Calculated properties

| Compound | Case | Method | Remark | d_min(Cu–Cu) [Å] | Longest Cu–Cu bond [Å] | Copper–boron bond distance to the adsorbate [Å] | Copper–bromine bond distance to the adsorbate [Å] |
|---|---|---|---|---|---|---|---|
| bare Cu(111) slab | surface Cu atom (bonded to 9 Cu, and to B and Br of the adsorbate; 0.1 Å above the adsorbate-free surface's top heavy atom; one of 3 alike) beside intact adsorbed BBr3, adsorbed at a surface density of 1.14 × 10¹⁴ per cm² | r²SCAN+rVV10 | at best metastable, as a reacted form is lower | 2.50 | 2.56 | 2.24 | 2.55 |